Relaxed structures from a DFT study of a Ga vacancy near the interface of Al2O3 on In0.5Ga0.5As(110)

They can include metastable forms and reference structures, such as a clean host or a free molecule. Learned potentials proposed many of the starting structures, and made any amorphous part.

A periodic cell (Al60As54Ga29H4In24O90, charge -1), relaxed in r2SCAN:
261
Lattice="11.849 0 0 0 12.4576 0 0.4713 -0.3127 30.4117" pbc="T T T"
As 1.666 4.136 0.109
As 1.629 8.246 0.164
As 7.364 8.273 0.179
As 1.638 12.449 0.297
As 7.818 4.156 0.43
Ga 3.103 6.208 0.461
Ga 9.072 1.911 0.645
Ga 8.897 6.465 0.668
Ga 8.94 10.04 0.73
Ga 2.775 2.108 0.841
Ga 2.741 10.308 0.799
As 7.725 12.29 0.787
H 8.529 12.309 2.071
In 0.237 4.142 2.331
In 0.283 8.232 2.427
In 6.118 4.18 2.502
In 6.065 8.224 2.472
In 0.178 12.37 2.492
As 10.496 2.045 2.61
As 4.458 2.13 2.606
As 4.435 6.18 2.558
As 10.447 6.21 2.552
As 4.405 10.266 2.593
As 10.454 10.254 2.635
In 5.842 12.408 2.69
As 7.606 -0.046 4.65
Ga 9.01 2.027 4.633
As 1.697 4.132 4.554
As 7.669 4.117 4.617
Ga 3.133 6.167 4.644
Ga 9.046 6.193 4.64
As 1.741 8.229 4.611
As 7.643 8.25 4.588
As 1.739 12.407 4.618
Ga 3.071 2.069 4.688
Ga 3.077 10.315 4.69
Ga 8.999 10.33 4.655
In 0.14 -0.036 6.707
As 4.466 2.042 6.734
As 10.361 2.013 6.69
In 0.106 4.084 6.65
In 6.085 4.11 6.736
As 4.461 6.172 6.711
As 10.368 6.174 6.726
In 6.068 8.242 6.706
In 11.94 8.266 6.657
As 4.479 10.331 6.713
As 10.36 10.353 6.706
In 6.064 -0.035 6.778
As 1.697 4.084 8.732
Ga 2.992 6.184 8.708
As 1.683 8.294 8.73
As 1.74 -0.041 8.788
As 7.655 -0.005 8.833
Ga 3.102 2.044 8.816
As 7.678 4.08 8.82
Ga 8.999 6.177 8.823
As 7.657 8.263 8.804
Ga 3.1 10.333 8.77
Ga 8.981 10.379 8.776
Ga 9.134 2.025 8.866
As 4.317 6.147 10.748
In 11.934 0.116 10.836
In 11.97 3.931 10.836
In 5.993 4.139 10.842
As 10.506 6.144 10.815
In 5.978 8.152 10.832
As 4.496 10.319 10.808
As 10.382 10.387 10.806
As 4.466 2.005 10.909
In 11.99 8.303 10.861
In 6.103 -0.063 10.97
As 10.206 2.051 11.045
Ga 9.089 10.929 12.809
As 1.716 -0.062 12.927
Ga 3.032 6.139 12.866
As 1.76 8.281 12.902
Ga 3.141 10.359 12.86
As 7.695 0.359 12.97
Ga 3.104 2.018 13.011
As 1.701 4.059 12.962
As 7.274 4.89 13.04
Ga 9.396 6.099 12.981
As 7.314 7.438 13.006
As 10.22 10.291 14.834
As 4.614 10.41 14.837
In 11.772 0.007 14.878
In 11.972 8.384 14.94
As 10.222 2.056 14.976
As 4.189 6.156 15.046
As 4.494 1.996 15.129
In 12.025 3.893 15.117
As 10.598 6.138 15.09
In 5.871 8.14 15.117
In 6.341 0.002 15.212
In 5.921 4.181 15.245
Ga 2.479 6.481 16.746
Ga 3.077 10.347 16.726
As 1.623 -0.089 16.902
Ga 8.863 10.289 16.913
Ga 2.841 2.023 17.003
As 7.892 3.823 17.012
Ga 8.984 6.003 16.955
As 7.559 8.055 17.158
As 1.364 8.586 17.179
Ga 9.763 1.63 17.334
As 7.791 -0.011 17.441
As 1.504 4.243 17.386
H 4.047 10.498 17.975
H 7.12 4.169 18.28
O 3.533 6.642 18.341
O 10.306 9.968 18.264
O 10.796 2.813 18.534
O 3.418 1.424 18.906
O 9.978 5.517 18.884
O 10.533 0.471 18.992
O 4.94 4.052 19.131
Al 11.348 4.424 19.113
Al 10.99 11.309 19.172
Al 2.114 0.128 19.27
Al 3.727 5.256 19.385
Al 3.853 7.822 19.594
Al 7.034 8.411 19.604
O 5.153 9 19.577
Al 9.728 9.082 19.706
O 8.036 9.844 19.683
O 0.788 11.163 19.724
O 8.758 7.64 19.884
Al 11.201 1.806 19.984
Al 4.017 2.665 19.996
O 6.265 11.544 20.071
O 1.127 1.335 20.291
O 2.757 4.047 20.27
Al 8.995 6.006 20.255
Al 4.85 10.593 20.308
O 3.197 11.267 20.253
O 5.941 2.289 20.388
Al 6.227 4.008 20.359
O 0.728 5.712 20.425
O 2.299 8.358 20.374
O 7.335 5.375 20.548
O 4.504 6.46 20.521
Al 1.882 10.098 20.534
Al 6.32 0.667 20.733
O 11.279 8.534 20.662
O 10.063 10.739 20.74
Al 8.087 11.181 20.745
O 11.025 3.608 20.796
Al 0.788 7.395 20.909
O 8.052 0.511 21.091
O 6.679 7.923 21.384
Al 1.627 4.589 21.511
Al 5.927 6.292 21.6
O 10.673 1.162 21.681
O 3.567 2.117 21.688
Al 1.879 1.762 21.814
O 5.434 4.464 21.911
O 9.818 5.918 21.888
Al 11.165 9.945 21.958
O 5.281 0.41 22.084
O 4.973 10.175 22.095
Al 9.014 1.386 22.223
O 1.177 9.961 22.151
Al 10.224 4.192 22.261
O 7.756 10.464 22.383
Al 6.448 9.236 22.532
O 8.761 3.122 22.607
O 1.161 3.165 22.566
O 2.6 5.421 22.73
O 0.562 7.082 22.724
O 1.427 0.473 22.976
Al 4.841 1.966 23
Al 10.62 7.145 23.006
Al 11.48 0.406 23.059
O 5.187 6.566 23.172
O 10.407 8.874 23.17
Al 4.77 11.597 23.227
Al 4.303 5.005 23.323
O 11.024 11.231 23.291
O 8.932 0.422 23.709
O 11.143 4.375 23.743
Al 1.963 9.656 23.707
O 2.89 8.173 23.823
O 6.461 1.96 23.904
Al 1.955 6.613 23.922
Al 7.957 11.362 23.934
Al 7.613 3.29 24.106
O 4.278 3.405 24.06
O 3.209 10.884 24.134
O 4.105 0.719 24.16
O 6.132 8.719 24.17
O 6.262 11.667 24.197
Al 0.479 2.974 24.326
O 11.184 1.54 24.372
Al 4.524 7.632 24.4
Al 2.363 0.541 24.499
O 6.966 4.756 24.642
O 10.133 6.71 24.635
Al 10.713 10.024 24.589
O 3.587 6.02 24.914
O 0.695 9.671 24.905
O 2.072 2.211 24.987
O 8.858 10.255 24.952
Al 9.505 1.257 25.23
Al 6.012 0.654 25.274
O 8.834 2.904 25.348
Al 11.241 5.326 25.279
O 0.907 6.393 25.404
Al 3.698 2.778 25.595
O 12.102 3.829 25.883
Al 6.554 8.507 25.889
O 7.727 0.459 25.967
Al 3.333 11.003 25.972
O 2.065 -0.223 26.054
O 7.528 7.012 26.071
O 4.821 8.17 26.123
Al 9.278 7.028 26.164
O 5.029 1.795 26.344
Al 6.864 5.306 26.273
O 4.935 11.454 26.314
O 10.772 10.314 26.361
Al 3.782 5.601 26.641
O 2.998 3.979 26.754
O 10.196 5.638 26.771
O 2.524 9.69 26.823
Al 0.655 9.941 26.763
Al 8.985 10.093 26.782
O 10.093 1.401 26.88
O 7.138 9.813 26.921
O 5.38 5.422 27.054
Al 8.994 3.043 27.151
Al 1.187 6.816 27.15
Al 1.331 3.662 27.29
O 9.454 8.368 27.291
O 2.906 6.951 27.44
O 7.742 4.305 27.475
Al 3.743 8.554 27.523
O 12.149 8.274 27.581
Al 7.931 0.335 27.732
Al 5.763 10.727 27.697
Al 1.77 0.303 27.837
O 0.952 1.957 27.826
O 0.742 5.274 27.96
O 0.502 11.442 27.958
O 9.082 11.456 27.978
Al 4.976 1.211 28.091
O 3.408 0.556 28.247
Al 11.094 1.841 28.242
O 6.292 -0.128 28.303
O 8.046 1.988 28.271
O 10.413 3.493 28.314
Al 10.856 5.2 28.361
O 4.744 9.573 28.487
Al 10.669 8.249 28.628
Al 10.73 11.471 28.789
Al 6.962 3.325 28.854
O 5.439 2.576 29.029
O 10.515 6.602 29.355
O 10.706 0.695 29.5
O 10.592 9.807 29.493
H 4.643 5.909 29.723

A periodic cell (Al60As54Ga29H4In24O90, charge -1), relaxed in r2SCAN:
261
Lattice="11.849 0 0 0 12.4576 0 0.4713 -0.3127 30.4117" pbc="T T T"
As 1.633 4.144 0.135
As 1.602 8.258 0.178
As 7.345 8.277 0.169
As 1.607 -0.001 0.316
As 7.802 4.16 0.428
Ga 3.07 6.217 0.477
Ga 9.055 1.914 0.642
Ga 8.882 6.468 0.653
Ga 8.924 10.04 0.718
Ga 2.71 10.319 0.819
As 7.71 12.295 0.788
Ga 2.742 2.115 0.858
H 8.515 12.308 2.071
In 0.205 4.155 2.352
In 0.253 8.245 2.435
In 6.092 4.194 2.489
In 6.04 8.239 2.46
In 0.148 12.381 2.51
As 4.432 2.145 2.617
As 10.466 2.055 2.622
As 4.409 6.195 2.57
As 10.415 6.225 2.554
As 4.381 10.284 2.606
As 10.422 10.266 2.639
In 5.822 12.425 2.687
As 1.7 -0.028 4.643
Ga 8.977 2.053 4.64
As 7.635 4.139 4.61
As 1.665 4.153 4.575
Ga 9.009 6.221 4.635
As 1.711 8.252 4.618
As 7.601 8.274 4.587
As 7.58 -0.025 4.658
Ga 3.035 2.087 4.694
Ga 3.099 6.191 4.654
Ga 3.044 10.338 4.698
Ga 8.97 10.343 4.659
In 11.947 -0.016 6.733
As 10.338 2.054 6.706
In 6.022 4.137 6.7
In 11.932 4.142 6.68
As 4.421 6.203 6.723
As 10.331 6.215 6.719
In 6.028 8.276 6.707
In 11.938 8.282 6.686
As 4.423 10.356 6.733
As 10.343 10.368 6.706
In 6.006 -0.013 6.762
As 4.406 2.067 6.751
As 1.657 -0.004 8.84
As 7.605 -0.019 8.821
Ga 3.021 2.075 8.827
Ga 8.929 2.069 8.757
As 1.653 4.143 8.785
As 7.601 4.15 8.788
Ga 3.04 6.22 8.784
Ga 8.979 6.226 8.816
As 1.671 8.296 8.771
As 7.617 8.306 8.792
Ga 3.04 10.374 8.795
Ga 8.994 10.373 8.787
As 10.31 2.069 10.819
As 4.44 6.236 10.812
As 10.333 10.384 10.849
In 5.953 0.017 10.87
As 4.361 2.07 10.903
In 5.984 4.119 10.864
In 11.973 4.148 10.944
As 10.355 6.213 10.877
In 6.024 8.319 10.898
In 11.949 8.308 10.889
As 4.381 10.385 10.854
In 11.968 -0.015 11.002
Ga 3.076 6.226 12.865
As 1.71 8.321 12.944
Ga 8.946 10.42 12.912
Ga 2.991 10.466 12.925
As 7.539 0.06 12.951
Ga 3.001 2.051 13.013
As 9.087 2.059 12.989
As 7.596 4.108 12.955
As 1.723 4.173 13.006
Ga 9.036 6.201 12.992
As 7.627 8.275 12.975
As 1.523 0.061 13.202
As 4.553 10.439 14.831
As 4.401 6.168 14.941
As 10.33 10.608 14.883
In 11.872 3.717 15.024
As 10.51 6.109 14.983
In 5.972 8.251 15.04
In 11.844 8.456 14.954
As 4.415 2.035 15.128
In 6.032 4.069 15.174
In 6.195 0.05 15.32
In 11.431 0.733 15.28
Ga 2.594 6.431 16.626
Ga 3.005 10.348 16.708
As 8.084 3.707 16.836
As 1.583 -0.076 16.92
Ga 8.999 5.976 16.931
Ga 8.883 10.275 16.863
Ga 2.799 2.034 17.034
As 7.579 8.04 17.136
As 1.397 8.487 17.105
Ga 9.881 1.405 17.342
As 1.512 4.263 17.296
As 7.719 -0.068 17.434
H 3.96 10.453 17.971
H 7.381 3.686 18.191
O 3.58 6.622 18.277
O 10.315 9.97 18.263
O 10.919 2.755 18.492
O 9.995 5.478 18.849
O 3.445 1.418 18.925
O 10.466 0.444 19.082
O 4.992 4.029 19.112
Al 11.375 4.39 19.07
Al 10.999 11.292 19.192
Al 2.139 0.124 19.265
Al 3.76 5.231 19.32
Al 3.861 7.804 19.543
Al 7.045 8.398 19.577
O 5.16 8.988 19.559
Al 9.739 9.064 19.692
O 8.05 9.826 19.685
O 0.795 11.139 19.734
O 8.773 7.616 19.844
Al 11.213 1.801 19.997
Al 4.046 2.657 20.003
O 6.279 11.516 20.092
Al 9.017 5.982 20.221
O 1.136 1.312 20.298
O 2.801 4.04 20.251
O 2.308 8.335 20.345
Al 4.861 10.568 20.317
O 3.213 11.249 20.26
O 5.957 2.274 20.424
Al 6.251 3.991 20.364
O 0.741 5.677 20.422
O 7.356 5.353 20.502
O 4.512 6.442 20.477
Al 1.899 10.078 20.529
Al 6.329 0.642 20.742
O 11.288 8.504 20.659
O 10.981 3.582 20.765
O 10.073 10.707 20.753
Al 8.105 11.157 20.755
Al 0.801 7.367 20.89
O 8.061 0.487 21.106
O 6.696 7.907 21.362
Al 1.674 4.578 21.495
Al 5.924 6.288 21.567
O 10.688 1.159 21.703
O 3.577 2.115 21.697
Al 1.891 1.748 21.812
O 5.461 4.469 21.906
O 9.826 5.906 21.867
Al 11.184 9.92 21.956
O 5.278 0.386 22.088
O 1.195 9.934 22.149
O 4.984 10.146 22.102
Al 9.024 1.372 22.229
Al 10.222 4.178 22.244
O 7.768 10.441 22.391
O 1.166 3.16 22.544
Al 6.464 9.209 22.524
O 8.759 3.108 22.611
O 2.627 5.405 22.729
O 0.577 7.06 22.712
O 1.44 0.465 22.982
Al 4.85 1.945 23
Al 10.632 7.127 22.987
Al 11.493 0.39 23.067
O 5.19 6.572 23.144
O 10.426 8.856 23.173
Al 4.78 11.572 23.23
Al 4.333 4.998 23.321
O 11.043 11.213 23.291
O 8.943 0.406 23.718
O 11.143 4.359 23.729
Al 1.974 9.64 23.707
O 2.899 8.157 23.826
O 6.469 1.941 23.907
Al 1.968 6.598 23.908
Al 7.965 11.345 23.934
Al 7.615 3.278 24.107
O 4.298 3.395 24.055
O 3.222 10.866 24.137
O 4.116 0.706 24.169
O 6.152 8.7 24.167
O 6.27 11.65 24.202
Al 0.483 2.967 24.308
O 11.198 1.525 24.382
Al 4.538 7.623 24.39
Al 2.373 0.541 24.501
O 6.951 4.738 24.649
O 10.139 6.693 24.619
Al 10.726 10.01 24.588
O 3.617 6.008 24.912
O 0.708 9.658 24.909
O 2.082 2.212 24.981
O 8.869 10.239 24.953
Al 9.516 1.249 25.232
Al 6.015 0.641 25.276
O 8.838 2.895 25.35
Al 11.245 5.315 25.262
O 0.919 6.378 25.392
Al 3.712 2.775 25.588
O 12.105 3.82 25.867
Al 6.566 8.497 25.887
O 7.729 0.451 25.974
Al 3.341 10.996 25.97
O 2.075 -0.226 26.053
O 7.537 7 26.069
O 4.831 8.165 26.116
Al 9.289 7.019 26.151
O 5.031 1.784 26.349
Al 6.867 5.298 26.278
O 4.941 11.449 26.322
O 10.783 10.308 26.363
Al 3.797 5.596 26.641
O 3.008 3.974 26.749
O 10.208 5.632 26.762
O 2.532 9.687 26.827
Al 0.664 9.932 26.762
Al 8.994 10.085 26.78
O 10.099 1.396 26.885
O 7.146 9.803 26.922
O 5.391 5.421 27.077
Al 1.195 6.805 27.135
Al 8.998 3.031 27.151
Al 1.336 3.655 27.265
O 9.464 8.358 27.283
O 2.913 6.946 27.435
O 7.748 4.294 27.474
Al 3.753 8.546 27.514
O 12.158 8.263 27.578
Al 7.932 0.326 27.736
Al 5.771 10.715 27.7
Al 1.774 0.301 27.827
O 0.958 1.957 27.824
O 0.751 5.264 27.95
O 0.51 11.439 27.961
O 9.087 11.45 27.979
Al 4.974 1.197 28.095
Al 11.1 1.839 28.247
O 6.295 -0.14 28.311
O 3.406 0.542 28.266
O 8.05 1.979 28.277
O 10.415 3.49 28.317
Al 10.865 5.195 28.352
O 4.753 9.558 28.486
Al 10.677 8.241 28.621
Al 6.958 3.316 28.846
Al 10.735 11.467 28.787
O 5.438 2.565 29.029
O 10.513 6.594 29.351
O 10.704 0.693 29.506
O 10.59 9.8 29.492
H 4.61 5.913 29.74

A periodic cell (Al60As54Ga29H4In24O90, net moment 1 μB), relaxed in r2SCAN:
261
Lattice="11.849 0 0 0 12.4576 0 0.4713 -0.3127 30.4117" pbc="T T T"
As 1.618 4.141 0.136
As 1.588 8.253 0.178
As 7.332 8.276 0.166
As 1.595 12.451 0.317
As 7.795 4.162 0.428
Ga 3.054 6.212 0.479
Ga 9.045 1.916 0.639
Ga 8.872 6.471 0.653
Ga 8.911 10.041 0.715
Ga 2.694 10.313 0.822
As 7.699 12.296 0.785
Ga 2.724 2.111 0.862
H 8.503 12.309 2.069
In 0.185 4.15 2.349
In 0.237 8.24 2.433
In 6.077 4.187 2.48
In 6.024 8.23 2.454
In 0.129 12.374 2.505
As 10.452 2.049 2.624
As 4.417 2.138 2.619
As 4.394 6.186 2.573
As 10.401 6.221 2.558
As 4.367 10.275 2.61
As 10.406 10.258 2.64
In 5.806 12.418 2.675
As 1.683 -0.041 4.639
Ga 8.958 2.04 4.633
As 1.648 4.141 4.574
As 7.619 4.127 4.605
Ga 8.99 6.209 4.63
As 1.696 8.24 4.617
As 7.583 8.261 4.586
As 7.562 -0.037 4.652
Ga 3.017 2.074 4.69
Ga 3.081 6.178 4.653
Ga 3.027 10.326 4.696
Ga 8.95 10.331 4.654
In 5.986 -0.029 6.748
In 11.925 -0.036 6.719
As 10.321 2.037 6.702
In 6.003 4.122 6.686
In 11.911 4.127 6.671
As 4.402 6.186 6.729
As 10.312 6.199 6.72
In 6.008 8.259 6.699
In 11.919 8.265 6.674
As 4.407 10.34 6.735
As 10.321 10.348 6.706
As 4.388 2.051 6.75
Ga 8.907 2.048 8.739
As 1.641 -0.026 8.827
As 7.588 -0.041 8.81
Ga 3.001 2.054 8.816
As 1.634 4.121 8.782
As 7.582 4.129 8.78
Ga 3.019 6.197 8.783
Ga 8.957 6.206 8.808
As 1.654 8.274 8.764
As 7.588 8.281 8.799
Ga 8.97 10.348 8.78
Ga 3.021 10.351 8.789
In 5.938 -0.008 10.849
As 10.283 2.042 10.81
In 5.965 4.092 10.847
As 4.408 6.199 10.829
As 10.319 10.358 10.841
As 4.343 2.044 10.897
In 11.942 4.12 10.924
As 10.336 6.19 10.875
In 5.996 8.287 10.903
In 11.934 8.281 10.871
As 4.363 10.363 10.856
In 11.946 -0.037 10.971
As 7.525 0.043 12.938
As 7.572 4.076 12.945
Ga 3.055 6.184 12.891
As 1.701 8.285 12.928
Ga 2.995 10.422 12.93
Ga 8.942 10.4 12.897
Ga 3.01 2.016 13.009
As 9.066 2.031 12.978
As 1.688 4.109 13.002
Ga 9.012 6.168 12.977
As 7.617 8.256 12.977
As 1.527 0.03 13.164
In 11.857 8.407 14.935
As 4.532 10.404 14.857
As 10.34 10.568 14.87
As 4.399 6.142 14.958
As 10.475 6.078 14.981
In 5.976 8.225 15.044
As 4.412 2.011 15.136
In 11.899 3.752 15.078
In 11.495 0.652 15.197
In 6.035 4.041 15.172
In 6.182 0.017 15.292
Ga 2.599 6.419 16.645
Ga 2.955 10.308 16.715
As 1.572 -0.08 16.934
As 8.085 3.705 16.854
Ga 8.923 10.233 16.86
Ga 2.805 2.024 17.044
Ga 9.011 5.967 16.968
As 7.587 8.033 17.143
As 1.355 8.447 17.111
As 1.505 4.247 17.301
As 7.808 -0.062 17.365
Ga 9.927 1.497 17.364
H 3.893 10.389 17.989
H 7.383 3.655 18.207
O 3.576 6.625 18.297
O 10.337 9.982 18.263
O 10.942 2.779 18.495
O 3.448 1.435 18.915
O 10.003 5.494 18.85
O 10.494 0.469 19.07
O 5.019 4.047 19.117
Al 11.396 4.423 19.102
Al 11.017 11.312 19.191
Al 2.146 0.132 19.282
Al 3.811 5.261 19.361
Al 3.879 7.83 19.544
Al 7.062 8.419 19.589
O 5.183 9.013 19.554
Al 9.759 9.081 19.697
O 8.066 9.851 19.677
O 0.813 11.154 19.739
O 8.789 7.635 19.845
Al 11.228 1.817 20.015
Al 4.061 2.671 19.999
O 6.293 11.556 20.049
O 2.817 4.067 20.238
Al 9.029 6.002 20.231
O 1.15 1.331 20.302
O 2.319 8.348 20.336
Al 4.884 10.595 20.32
O 3.229 11.266 20.257
O 5.969 2.284 20.419
Al 6.273 4 20.378
O 0.737 5.677 20.409
O 7.375 5.366 20.507
O 4.549 6.48 20.483
Al 1.917 10.091 20.537
O 11.305 8.521 20.652
O 10.091 10.726 20.748
Al 6.341 0.657 20.761
O 10.976 3.591 20.766
Al 8.129 11.173 20.76
Al 0.809 7.375 20.884
O 8.076 0.502 21.106
O 6.72 7.926 21.369
Al 1.691 4.591 21.496
Al 5.952 6.305 21.582
O 10.697 1.169 21.705
O 3.588 2.132 21.69
Al 1.903 1.762 21.822
O 5.474 4.487 21.906
O 9.841 5.918 21.869
Al 11.201 9.933 21.959
O 5.276 0.389 22.085
O 5.005 10.163 22.093
Al 9.033 1.385 22.238
O 1.21 9.944 22.152
Al 10.225 4.189 22.254
O 7.78 10.462 22.388
O 1.174 3.179 22.539
Al 6.48 9.227 22.532
O 8.763 3.12 22.613
O 2.648 5.423 22.719
O 0.589 7.061 22.701
O 1.447 0.478 22.984
Al 4.853 1.95 23.009
Al 10.647 7.136 22.995
Al 11.499 0.401 23.075
O 5.209 6.586 23.152
O 10.438 8.864 23.166
Al 4.781 11.578 23.236
Al 4.351 5.012 23.333
O 11.053 11.222 23.29
O 8.955 0.416 23.72
O 11.151 4.371 23.732
Al 1.984 9.647 23.715
O 2.909 8.163 23.822
O 6.473 1.942 23.904
Al 1.981 6.604 23.91
Al 7.973 11.36 23.944
Al 7.612 3.283 24.115
O 4.302 3.403 24.054
O 3.238 10.864 24.141
O 4.115 0.71 24.166
O 6.16 8.717 24.17
O 6.275 11.657 24.197
Al 0.489 2.981 24.315
O 11.205 1.54 24.383
Al 4.548 7.637 24.394
Al 2.374 0.559 24.508
O 6.941 4.742 24.649
O 10.148 6.705 24.624
Al 10.731 10.017 24.589
O 3.626 6.014 24.911
O 0.713 9.663 24.909
O 2.088 2.23 24.978
O 8.875 10.243 24.951
Al 9.521 1.26 25.238
Al 6.011 0.634 25.289
Al 11.253 5.327 25.27
O 8.84 2.904 25.352
O 0.928 6.388 25.39
Al 3.717 2.792 25.594
O 12.11 3.832 25.874
Al 6.573 8.509 25.89
O 7.734 0.452 25.972
Al 3.35 11.011 25.975
O 2.079 -0.216 26.053
O 7.543 7.01 26.065
O 4.838 8.177 26.117
Al 9.294 7.03 26.156
O 5.03 1.793 26.349
Al 6.87 5.31 26.279
O 4.953 11.473 26.317
O 10.788 10.319 26.36
Al 3.801 5.608 26.646
O 3.01 3.988 26.754
O 10.214 5.644 26.766
O 2.538 9.7 26.826
Al 0.668 9.943 26.764
Al 9 10.096 26.782
O 10.103 1.408 26.89
O 7.152 9.817 26.922
O 5.395 5.434 27.079
Al 1.199 6.818 27.138
Al 9.002 3.045 27.155
Al 1.339 3.667 27.276
O 9.468 8.369 27.287
O 2.917 6.96 27.434
O 7.752 4.308 27.474
Al 3.758 8.559 27.513
O 12.162 8.274 27.58
Al 7.938 0.337 27.736
Al 5.778 10.73 27.701
Al 1.776 0.309 27.833
O 0.961 1.965 27.826
O 0.755 5.278 27.954
O 0.51 11.449 27.963
O 9.094 11.46 27.98
Al 4.975 1.207 28.098
O 6.3 -0.126 28.312
O 3.41 0.543 28.269
Al 11.103 1.85 28.253
O 8.049 1.992 28.273
O 10.419 3.501 28.322
Al 10.869 5.207 28.358
O 4.755 9.576 28.482
Al 10.681 8.251 28.626
Al 6.956 3.328 28.842
Al 10.738 11.477 28.795
O 5.435 2.58 29.027
O 10.511 6.604 29.357
O 10.702 0.704 29.511
O 10.588 9.808 29.498
H 4.598 5.907 29.744
